Calculated properties

Cd3Ga3Bi3SeS2 in Cm / DFT (r2SCAN) (remark: without LO-TO splitting) / highest Γ-point phonon frequency: 292 cm-1
RhPdZnAl in P4mm / DFT (LDA) / atomic volume: 13.2 Å³ per atom
vanadium tetraphosphide in C2/m / vdW-DF3-opt1 / DOS near E<sub>F</sub> (about ±0.2 eV): 0.370 states/eV per atom
orthorhombic AgNbSe3 in Cmcm, #63 / HSEsol / calculated band gap E<sub>g</sub>: 0.00 eV
zircon-type lanthanum vanadate, +3% [001] uniaxial strain, lateral dimensions fixed / DFT (PBEsol) / mean distance to the closest neighbouring atom: 1.846 Å / shortest V–neighbor distance in the first coordination shell: 1.723 Å / longest V bond length in the first coordination shell: 1.723 Å
SrMg<sub>2</sub>H<sub>6</sub> in P-31m, under biaxial strain of -0.75% in the (11-20) plane / PET-MAD-S 1.6 (machine-learned potential) (remark: without LO-TO splitting) / highest Γ-point phonon frequency: 1363 cm-1
ScIn<sub>2</sub>GaN<sub>4</sub> in C2/m / DFT (r2SCAN) / shortest Ga–neighbor distance in the first coordination shell: 2.175 Å / longest Ga bond length in the first coordination shell: 2.223 Å
ScCuMnGe2 in I-4m2, on the lattice of YCuMnGe2 / DFT (PBEsol) / mean distance to the closest neighbouring atom: 2.559 Å / average nearest-neighbor distance at the 16-coordinate Sc site: 3.181 Å